According to transition-state theory on rev-vdW-DF2//r²SCAN+rVV10, the reaction Si-H* + SbCl3 → Si-SbCl2* + HCl (ligand exchange on a hydrogen-ended surface) on H-saturated Si(100)-(2×1) dimer surface, one H per dimer atom (periodic surface cell, 1.18 nm²) (remark: not checked against measurements; a lower path may exist) has a log10 of the number of barrier crossings per second per free site from the gas at 1 Torr, 100 °C of -15.9, a log10 of the number of barrier crossings per second per free site from the gas at 1 Torr, 200 °C of -12.2, a log10 of the number of barrier crossings per second per free site from the gas at 1 Torr, 300 °C of -9.7, a log10 of the number of barrier crossings per second per free site from the gas at 1 Torr, 400 °C of -8.0, a log10 of the rate coefficient in s⁻¹ for crossing the barrier out of the adsorbed state at 100 °C of -8.8 and a log10 of the rate coefficient in s⁻¹ for crossing the barrier out of the adsorbed state at 200 °C of -4.2. According to TASK, interstitial O near the interface of amorphous La2O3 on amorphous SiO2 (3.3 Å into the amorphous La2O3 from interface 1, bonded to 3 La + 1 O at charge 0, bonded to 4 La at charge -2) (remark: one site in one model; a metastable level in HSE06; the defect moves or rebonds away from this site; the same calculation in HSE06 missed its lab check) has a (0/-1) charge transition level above the a-La$_{2}$O$_{3}$ VBM of 1.30 eV. At the r²SCAN+rVV10 level, one triplet O2 molecule in vitreous As$_{2}$Se$_{3}$ (site of lowest insertion energy in one supercell, nearest atom of the unperturbed glass 3.28 Å from its center, tightest contact O–Se 3.31 Å, thermal motion neglected) (remark: a learned potential made the glass; the search can miss sites where the gas takes an electron or reacts) shows a highest harmonic frequency from the guest-only partial Hessian of 1600 cm-1, a 2nd highest harmonic normal-mode frequency of the gas species with the glass network fixed of 100 cm-1, an ω$_{harm}$ of the guest (3rd highest mode, fixed host) of 90 cm-1, a harmonic vibrational frequency of the guest's 4th highest mode with the glass atoms frozen of 60 cm-1, a harmonic vibrational frequency of the guest's 5th highest mode with the glass atoms frozen of 50 cm-1 and a harmonic vibrational frequency of the guest's 6th highest mode with the glass atoms frozen of 30 cm-1. According to HISS, interstitial N in monoclinic ZrO2 [P21/c] (net spin 0 μB at charge +3 and 1 μB at charge +2) (remark: such values missed their lab check) has a vertical emission energy for recombination of a conduction band electron with the defect in charge state +3 of 3.10 eV and an optical ionization energy (vertical) for electron detrapping from charge +2 of 6.04 eV. At the HSE level, zirconium on the yttrium site paired with fluorine on the oxygen site in cubic yttria [Ia$\bar{3}$] (charge -1, spin 1/2, on the Y site with 6 O at a mean 2.28 Å, about C1 symmetry, nucleus: Y with 6 O at 2.24 to 2.38 Å, 3.71 Å from the atom with the most spin) shows a N↑ − N↓ in the atom's Voronoi cell of 0.133 electrons, a s-orbital spin population in the atom's PAW sphere of 0.005 electrons, a p-projected spin magnetization within the atom's PAW sphere of 0.021 electrons, a d-orbital spin population in the atom's PAW sphere of 0.061 electrons and a N$_{f}$↑ − N$_{f}$↓ in the atom's PAW sphere of 0.005 electrons. According to r²SCAN, hafnium on the vanadium site in trigonal divanadium nitride [P$\bar{3}$1m] (chemical-potential range limited by precipitation of the pure elements or by vacancies forming spontaneously, without other compounds as competing phases) (remark: not checked against measurements) has a dissolution energy of Hf from bulk Hf (V-rich) of 0.37 eV and a dissolution energy of Hf from bulk Hf (N-rich) of -1.27 eV. According to r²SCAN, an O vacancy with added 2 F near the interface of amorphous Al2O3 on β-Ga2O3(-201) (0.7 Å into the amorphous Al2O3 from interface 2) (remark: one site in one model; a lower structure may be missing; includes a wider rearrangement of the stack; not checked against measurements) has a binding energy (positive if bound) relative to 2 separate atoms of interstitial F 4.5 Å into the β-Ga2O3 (Fermi level at the VBM of β-Ga2O3) of 7.12 eV and a binding energy (positive if bound) relative to 2 separate atoms of interstitial F 4.5 Å into the β-Ga2O3 (Fermi level at mid-gap of β-Ga2O3) of 6.92 eV. According to r²SCAN, diffusion of the interstitial Cu along the (10-13) twin boundary in WC-type TaN (remark: not checked against measurements; a path might leave an antisite behind) has a lowest activation energy for migration along the boundary minus that in the bulk of -2.84 eV and a migration barrier in the easiest direction minus the bulk's, plus the segregation energy of -8.44 eV. According to rev-vdW-DF2//r²SCAN+rVV10, the reaction H2S(g) → S(surface) + H2(g) on Ag(111) + 6.9 S/nm² (adsorbed on the bare surface) (0.86 nm^2 surface supercell) (remark: r2SCAN+rVV10 missed its lab check; a rebuilt layer, which a real surface needn't reach) has an average ΔE of reaction over the coverage range from zero to the present coverage of -0.40 eV. According to ωB97M-V/SMD//B3LYP-D4, the intermediate in the aqueous oxidation of the Si-Ge bond of Si(OH)3-Ge(SiH3)3 (a cluster model of SiGe) by H2O2 (3 further explicit waters, etchant at 1 mol/L, multistep oxidation; at this point: adduct) has a Wiberg bond index (WBI) for the Si-Ge bond to the departing group of 0.77, a central Si atomic charge (IAO) of 1.59 e and an IAO atomic charge on the departing Ge atom of -0.37 e. At the DD-PBE0 on HSE06 geometries level, titanium on the hafnium site paired with nitrogen on the oxygen site in monoclinic hafnia (charge +2, spin 1/2, on the O site with 3 Hf at a mean 2.08 Å, about C1 symmetry, nucleus: Hf with 7 O at 2.02 to 2.25 Å, 3.04 Å from the atom with the most spin) shows a N↑ − N↓ in the atom's Voronoi cell of 0.011 electrons. At the PBEsol on r²SCAN+rVV10 geometries level, Al-doped rock-salt MgO (2 Al replacing Mg, 1 Mg vacancy, 16 formula units) (lowest-energy config. found, stress = 0, SG I4/mmm, pseudocubic a ≤ b ≤ c) (remark: not checked against measurements) shows an average a-axis dynamical effective charge of magnesium of 1.94 e, an average Born effective charge of Mg along the b axis of 1.97 e, an average dynamical effective charge of magnesium in the c direction of 1.97 e, an average a-axis dynamical effective charge of aluminum of 3.09 e, an average Born effective charge of Al along the b axis of 2.72 e and an average dynamical effective charge of aluminum in the c direction of 2.72 e. According to GGA-PBEsol, the band of the rock of CH2 bonded to C and O (mixed with the O-C stretch of CH2 bonded to C and O; the 2nd highest in wavenumber of 3 such; one mode per cell) at the reacting site after the step O-HfCl3* + glycol → O-HfCl2(OCH2CH2OH)* + HCl (earlier: HfCl4 binds at O-H and loses Cl as HCl) on (101)-oriented alpha-cristobalite SiO$_{2}$ with 4.9 Q3 Si-OH surface sites per nm² (supercell cross-section 1.6 nm²) (remark: not checked against measurements; another conformer than in r2SCAN+rVV10; the product may have lower forms; rough, from few k-points) has an in-plane infrared intensity I$_{x}$ + I$_{y}$ per cell of 18 km/mol. At the rev-vdW-DF2 level, the reaction Al(dmap)(CH3)* → Al(dmap)* + CH3* on Al/Cu-terminated θ-CuAl2(101) (dmap: 1-dimethylamino-2-propoxide) (remark: this method puts whole depositions too far uphill) shows a ΔE$_{r}$ (each adsorbed species calculated separately) of 0.19 eV. According to HSE06-D3(BJ) on r²SCAN+rVV10 geometries, a SnSSe/HfSe$_{2}$ van der Waals bilayer sliding from AbC AbC to AbC BcA stacking, upper SnSSe layer with Se facing HfSe$_{2}$, S facing vacuum and Sn in between (stacking order: bottom → top, anions: uppercase, in-plane lattices: strained to match) (remark: not checked against measurements) has a change in the electrostatic potential jump, upper minus lower vacuum of -50.0 mV and a switchable vertical polarization in 2D (half the absolute difference in areal dipole density between the two states) of 0.221 pC/m. At the r²SCAN on r²SCAN+rVV10 geometries level, the adsorbed product of the step C-H* + HfCl4 → C-HfCl3* + HCl on diamond(111), with one H on each top C atom (coverage 1.14 per nm²) (remark: the product may have lower forms) shows a vacuum level (VL) shift due to the adsorbate, referenced to the adsorbate-free surface of 0.84 eV. According to PBE0-D3(BJ)//ωB97X-D3(BJ), the product complex of the gas-phase protolysis RuCp2 + CH3SH → Ru(CH3S)Cp + CpH (singlet) (remark: not checked against measurements) has an enthalpy change from the free reactants at 298 K of 66.0 kJ mol⁻¹. According to transition-state theory on r²SCAN+rVV10, the reaction AlMe* → Al* + Me* (further dissociation; following AlMe3 → AlMe2* + Me* and then AlMe2* → AlMe* + Me*; the grafted Al is bonded to four W of the surface) on bare W(110) (1.13 nm² cell) (remark: not checked against measurements) has a log10 k (k in s⁻¹) at 100 °C of 2.1, a log10 k (k in s⁻¹) at 200 °C of 4.0, a log10 k (k in s⁻¹) at 300 °C of 5.3 and a log10 k (k in s⁻¹) at 400 °C of 6.1. According to BEEF-vdW + harmonic transition-state theory on rescaled rev-vdW-DF2 geometries and vibrations, inward diffusion of P at the Rh(111) surface (1.8 P atoms/nm², from its most stable site on the surface to that 2.15 to 4.3 Å deep) (remark: not checked against measurements; the saddle leads to a state with a displaced host atom) has a log₁₀(k/s⁻¹) at 200 °C of -22.3, a log₁₀(k/s⁻¹) at 300 °C of -16.2 and a log₁₀(k/s⁻¹) at 400 °C of -11.9. At the r²SCAN on HSE06 geometries level, mercury on the aluminum site in wurtzite aluminum nitride (0 charge state, S = 1/2, near-C3v symmetry) shows a total aluminum spin population of 0.01 electrons, a total mercury spin population of 0.10 electrons and a total nitrogen spin population of 0.89 electrons. At the rev-vdW-DF2 level, outward migration of S at the γ-TiAl(110) surface with Al termination (indices of the four-atom cell, 1.5 S atoms/nm², from its most stable site 2.15 to 5 Å deep to that up to 2.15 Å deep) (remark: not checked against measurements; metastable, as a structure with a displaced host atom lies lower) shows an overall activation barrier E$_{a}$ (not ZPE-corrected) of 1.73 eV, a zero-point energy (ZPE) contribution to the activation barrier of -0.03 eV and an attempt frequency at 300 °C of 9e+12 s⁻¹. According to r²SCAN, an O vacancy with one H 3.6 Å away (charge 0; as H on metal; the missing O was bonded to 1 In, 1 Ga and 1 Zn; the metals nearest to the vacant site are In at 1.9 Å, In at 2.0 Å, In at 2.1 Å, In at 3.3 Å and In at 3.8 Å) in amorphous oxide with a metal composition of In:Ga:Zn = 2:1:2 (remark: not checked against measurements; a learned potential made the glass; this form is never the stable one in HSE06) has a standard deviation of the full EPR spectrum due to In, Ga and H hyperfine splittings of 212.2 mT, a standard deviation σ of the entire In, Ga and H hyperfine pattern in ESR after removing the nucleus with the largest contribution of 75.9 mT and a spin participation number divided by the number of atoms in the cell (N ≈ 160) of 0.077. According to RPBE, interface diffusion of Th along the Ir(111)‖3C-SiC(111) coincidence interface (Si-terminated 3C-SiC) (4:3 coincidence cell, rotation angle 30°, SiC strained by 1.9% and 1.9%) (remark: the same calculation in r2SCAN missed its lab check; an idealized interface) has an E$_{m}$ of the substitutional Th–Ir vacancy pair along [$\bar{1}$01] of 3.15 eV and an E$_{m}$ of the substitutional Th–Ir vacancy pair along [1$\bar{2}$1] of 3.15 eV. According to DD-PBE0 on HSE06 geometries, Mg on Si's site next to P on C's site in 4H-SiC [P63mc] (4H polytype, charge +1, spin 1, on the quasi-cubic site of C and the quasi-cubic site of Si, about Cs symmetry, nucleus: Si with 4 C at 1.85 to 1.88 Å, 1.85 Å from the atom with the most spin, mean of 2 alike, the higher in isotropic coupling's size of 2 such) (remark: the isotropic part lacks core polarization) has an isotropic hyperfine interaction with the ²⁹Si nucleus of 14.1 MHz and a silicon-29 dipolar hyperfine coupling constant (A∥ − A$_{iso}$)/2 of -0.48 MHz. At the r²SCAN + transition-state theory with r²SCAN vibrations level, orthorhombic Al$_{6}$Re [Cmcm] (Al excess of 0.2 at.%) (remark: this method missed its lab check on diffusion in compounds; a lower path may exist) shows a diffusion activation energy Q of Al along [010] for net transport, not tracer diffusion, at 300 °C of 1.78 eV, a log10 of the mass-transport (non-tracer) diffusion coefficient of Al along the b axis in cm²/s at 100 °C of -26.7, a log10 of the mass-transport (non-tracer) diffusion coefficient of Al along the b axis in cm²/s at 300 °C of -18.3, a log10 of the mass-transport (non-tracer) diffusion coefficient of Al along the b axis in cm²/s at 400 °C of -16.0, a pre-exponential factor of the net-transport (non-tracer) diffusion coefficient of Al along the b axis of 0.002 cm²/s and an activation volume ΔV* of the net-transport diffusion coefficient of Al along b (not the tracer coefficient) of -0.30 atomic volumes. According to RPBE//rev-vdW-DF2, the splitting of adsorbed MoOBr into adsorbed MoBr and one oxygen adatom on Si-terminated Mo$_{3}$Si(110) with silicon predeposited at an areal density of 17.7 atoms/nm² (cell cross-section 1.35 nm^2) (remark: the surface itself rearranges; an adsorbed state may be short-lived; the saddle has no imaginary mode on a rigid slab; the search may have missed a lower arrangement of the layer) has a reverse reaction barrier with respect to separately adsorbed products of 1.41 eV. According to HISS, an unbroken Si-O bond near the interface of monoclinic HfO$_{2}$(001) on top of amorphous SiO$_{2}$ (0.6 Å into the amorphous SiO2 from interface 1, total charge 0, reaction: Si-O + NH3 → Si-NH2 + H-O) (remark: one path at one site in one model; the bonds that change differ from those named; not checked against measurements) has an activation energy of the forward reaction of 1.82 eV, a reverse activation energy of 1.42 eV and an energy change of the reaction (products minus reactants) of 0.40 eV. According to rev-vdW-DF2, an ordered monolayer of the alcohol C4H10O (R-OH → RO* + H*, R = butyl, H* on a surface anion) on bare GaN(10-10) (2.43 molecules per nm², 2 per cell) (remark: this kind of calculation missed its lab check; such changes were mostly too negative) has a surface-dipole contribution to the work function change on coating (vacuum-level step, no band bending) of -0.51 eV. According to ωB97X-D3(BJ), the metathesis reaction NbBr$_{5}$ + SiH(CH$_{3}$)$_{3}$ → NbHBr$_{4}$ + SiBr(CH$_{3}$)$_{3}$ in the gas phase has a r(Nb–Br) of the reacting bond in the first reactant of 2.45 Å, a first-reactant Mayer bond order for the Nb–Br bond that undergoes reaction of 1.16, a q$_{Hirshfeld}$(Nb) in the first reactant of 0.61 e, a Si–H interatomic distance for the bond undergoing reaction in the second reactant of 1.49 Å, a Mayer bond order of the second reactant's reacting silicon–hydrogen bond of 0.94 and a charge on the silicon centre in the second reactant by Hirshfeld partitioning of 0.36 e. At the B3LYP-D4/C-PCM level, the first transition state in the aqueous cleavage of the Ga-N bond of Ga(OH)F(H2O)-NHGa(OH)2(H2O) (a cluster model of GaN) by HCl (3 further explicit waters, etchant at 1 mol/L, its parts already together, a path on which the metal first binds the new group; at this point: Ga-Cl forms) shows a Ga–N(leaving group) distance of 1.950 Å, an imaginary-mode frequency ν$_{i}$ (magnitude) of 51 cm-1, a Ga-Cl distance (forming bond) of 3.023 Å and a forming bond–leaving group bond angle of 81 °. At the HSE06-D3(BJ)//r²SCAN+rVV10 level, the ligand transfer Cl* + Sn(acac)2 → acac* + SnCl(acac), which hands acac to a top La atom (originally bonded to 8 Cl) on LaCl$_{3}$(10$\bar{1}$0) (1.96 nm^2 surface supercell) (remark: not checked against measurements) shows a binding energy of the reactant on the surface before reaction (negative if bound) of -1.35 eV, a reaction energy from the separated reactants to the separated products of -0.78 eV, a reaction energy with products still adsorbed, relative to the separated reactants of -1.80 eV and a desorption energy of the gaseous reaction product of 1.02 eV. According to HSE, tungsten on the hafnium site paired with lanthanum on the hafnium site in ordered Hf$_{0.5}$Zr$_{0.5}$O$_{2}$ [Pc] (atomically ordered alloy, global-minimum geometry for each charge state q) (remark: the supercell may bias an open shell's anisotropy; not checked against measurements) has a dΔE_f/dε for (001) in-plane biaxial strain (positive in tension), q = -1, ε$_{F}$ = 0 at the VBM of -200 meV/% and a rate of change of formation energy with axial tensile strain, stress applied along [100] only, charge -1, electron chemical potential at the valence band maximum of -37 meV/%.